Calculated properties

In₂Ba₄O(001) surface [#141], 7.6 Å thick film by HSE06 hybrid DFT => DOS within ~0.2 eV of EF 0.865 states/eV per atom
ZnPd₇Sb₂As₂(100) surface [#139], 8.0 Å thick film by GAM => DOS within ~0.2 eV of EF 0.429 states/eV per atom
MoW₂Ta [#71] by vdW-DF3-opt1 => DOS within ~0.2 eV of EF 0.416 states/eV per atom, average Fermi velocity 7.596 10⁵ m/s
Ti₂HfSe₆ [#162], freestanding sheet, N = 2 layers by DFT-LDA => DOS within ~0.2 eV of EF 0.284 states/eV per atom
Sc₂Y₃, (001)-oriented film, thickness ≈ 8 Å, indexed as {11-21} in the underlying hexagonal cell by r2SCAN meta-GGA => DOS within ~0.2 eV of EF 1.802 states/eV per atom
InZnZr₂ [#139] by LDA (VWN) => DOS within ~0.2 eV of EF 0.784 states/eV per atom, average Fermi velocity 4.184 10⁵ m/s
Mn6Ge2P [P-62m], (10-10) surface, 5.5 Å film by HSE06 hybrid DFT => DOS within ~0.2 eV of EF 0.410 states/eV per atom, spin polarization ratio near the Fermi energy -51.15 %, maximum local spin moment 4.082 μ_B
Cu2Al [Cmcm], (001) surface, 4.2 Å film by mBEEF => DOS within ~0.2 eV of EF 0.473 states/eV per atom
RuCo4Ni2 [I4mm], (100) surface, 3.8 Å film by r2SCAN meta-GGA => DOS within ~0.2 eV of EF 1.004 states/eV per atom, spin polarization ratio near the Fermi energy -61.51 %, maximum local spin moment 2.124 μ_B
MoW₂ZrN₂ [#99] by r2SCAN+rVV10 => DOS within ~0.2 eV of EF 0.624 states/eV per atom
Co₅Ir(101̄0) surface [#189], 7.5 Å thick film by HSE06 hybrid DFT => DOS within ~0.2 eV of EF 0.274 states/eV per atom, spin polarization ratio near the Fermi energy -22.82 %, maximum local spin moment 2.180 μ_B
Cu₂Ni₃Ru₂(112̄0) surface [#166], 6.5 Å thick film by r2SCAN meta-GGA => DOS within ~0.2 eV of EF 0.963 states/eV per atom, spin polarization ratio near the Fermi energy -42.75 %, maximum local spin moment 0.912 μ_B
InAg₄Au(112̄0) surface [#156], 8.9 Å thick film by SOGGA (remark: doubtful) => DOS within ~0.2 eV of EF 0.361 states/eV per atom
Sn₂Te₂Se [#166], freestanding sheet, N = 2 layers by DFT-LDA (remark: doubtful: the k-mesh, or the interpolation on it, may be too coarse) => DOS within ~0.2 eV of EF 0.436 states/eV per atom
Pt₅Mo [#65] by DFT (PBEsol) => DOS within ~0.2 eV of EF 1.086 states/eV per atom
Al₃Ga₂Mg₂(110) surface [#12], 11.2 Å thick film by r2SCAN meta-GGA (remark: doubtful) => DOS within ~0.2 eV of EF 0.311 states/eV per atom
AuCa₂Ge₂(010) surface [#12], 8.9 Å thick film by optB88-vdW => DOS within ~0.2 eV of EF 0.417 states/eV per atom
Ni₅Cr(101) surface [#123], 9.5 Å thick film by DFT-LDA => DOS within ~0.2 eV of EF 1.820 states/eV per atom, maximum local spin moment 0.645 μ_B
TiGe [#63] by DFT (PBEsol) => DOS within ~0.2 eV of EF 0.468 states/eV per atom, average Fermi velocity 2.810 10⁵ m/s
Al₃MnZr₃Si₂(101̄0) surface [#189], 22.7 Å thick film by DFT (PBEsol) => DOS within ~0.2 eV of EF 0.522 states/eV per atom
Zr2V3Ru [P63/mmc], (10-10) surface, 4.5 Å film by HSE06 hybrid DFT => DOS within ~0.2 eV of EF 0.777 states/eV per atom
Ga₃V₄Ta(010) surface [#71], 10.3 Å thick film by r2SCAN+SOC => DOS within ~0.2 eV of EF 0.831 states/eV per atom
Pd₂ZrMg(110) surface [#225], 6.9 Å thick film by HSE06 hybrid DFT (remark: doubtful) => DOS within ~0.2 eV of EF 0.609 states/eV per atom
ZnVHf₂ [#123] by HSE06 hybrid DFT => DOS within ~0.2 eV of EF 0.962 states/eV per atom, average Fermi velocity 3.466 10⁵ m/s
Al₂RhFe(110) surface [#123], 8.2 Å thick film by BEEF-vdW => DOS within ~0.2 eV of EF 0.637 states/eV per atom, spin polarization ratio near the Fermi energy -32.01 %, maximum local spin moment 2.147 μ_B
Y4ZnAl, (101) film, about 10 Å thick, with Lu for the outermost Y by r2SCAN meta-GGA => DOS within ~0.2 eV of EF 1.051 states/eV per atom
NiCoMo₂(100) surface [#139], 5.5 Å thick film by r2SCAN meta-GGA => DOS within ~0.2 eV of EF 0.814 states/eV per atom, spin polarization ratio near the Fermi energy -0.53 %, maximum local spin moment 1.659 μ_B
PtCoSi(110) surface [#216], 5.8 Å thick film by r2SCAN meta-GGA => DOS within ~0.2 eV of EF 0.442 states/eV per atom, spin polarization ratio near the Fermi energy -25.47 %, maximum local spin moment 1.385 μ_B
Sr2Ca [I4/mmm] by r2SCAN meta-GGA => DOS within ~0.2 eV of EF 1.265 states/eV per atom
Sn₄NiIr [#123] by r2SCAN meta-GGA => DOS within ~0.2 eV of EF 0.289 states/eV per atom
RhZnYGe₂(100) surface [#119], 6.0 Å thick film by r2SCAN meta-GGA (remark: doubtful) => DOS within ~0.2 eV of EF 0.510 states/eV per atom
SnNiMn(112̄0) surface [#194], 4.3 Å thick film by DFT (PBEsol) => DOS within ~0.2 eV of EF 0.818 states/eV per atom, spin polarization ratio near the Fermi energy -39.14 %, maximum local spin moment 3.403 μ_B